At the r²SCAN+rVV10 level, 57Fe Mössbauer spectroscopy of monoclinic C15H16FeO2 (P21, no. 4) shows an iron isomer shift referenced to α-Fe foil of 0.41 mm/s, a Fe quadrupole splitting of 2.00 mm/s, a V_zz(Fe) of 12.0 ×10²¹ V/m² and a Fe-site field-gradient asymmetry parameter of 0.04.

At the r²SCAN+U level, CoCr3P6Te2O24 (P1) shows a C45 of -2.0 GPa, a C46 of -9.0 GPa and a C56 of 0.2 GPa.

At the r2SCAN meta-GGA level, tetragonal In4IrY5 (P4/mmm, no. 123) shows a 4d-projected electron count per Y site in the occupied bands of 2.1, an occupied Y 4d band center relative to the Fermi level of -2.20 eV, a 5d-projected electron count per Ir site in the occupied bands of 8.1, an occupied Ir 5d band center relative to the Fermi level of -2.71 eV, a 5s-projected electron count per In site in the occupied bands of 1.2 and an occupied In 5s band center relative to the Fermi level of -5.82 eV.

At the r2SCAN meta-GGA level, Ti8Ir2Ga (C2/m) shows a volume of 15.9 Å³ per atom.